We ran PET-MAD-S 1.6 (machine-learned potential) on neutral C in an interstitial position in Au₈In (C2/m, #12) (27-atom cell, In-rich) and found that its formation energy is 4.35 eV.
When the (010) In₂Ga₃AsSb₄ surface (Imm2, #44) (4.4 Å film) is calculated with r2SCAN, the ionization potential is 4.89 eV.
When Ni2CuAl2 (R3m) is calculated with HSE03, the calculated band gap is 0.00 eV.
We ran OFR2 on Cs on the Fr site in Fr₂MoAgBr₆ (Fm3̄m, #225) (1 in 8) and found that its net spin moment of the cell is 12 μB and its largest spin moment on one atom is 2.467 μB.
We ran r2SCAN on a neutral Rh antisite on the S site in NaRhS₂ (R3̄m, #166) (28-atom cell) and found that its mean outward shift of the defect site's first shell of neighbours is 0.036 Å and its largest shift of a host atom is 0.107 Å.
When Zn on the Al site in In₂AlSb₃ (P1, #1) (1 in 6) is calculated with MACE-MPA-0 (machine-learned potential), the substitution energy is -0.14 eV.
When a neutral Ag-on-Ga antisite in Ba4Ag2Ga (R-3m) (28-atom cell) is calculated with HSE12, the density of states within about 0.4 eV of the Fermi level is 0.619 states/eV per atom.
We ran PBEsol on Cs2Cu2Cd2SeS3 (Cm) and found that its formation energy is -0.71 eV per atom.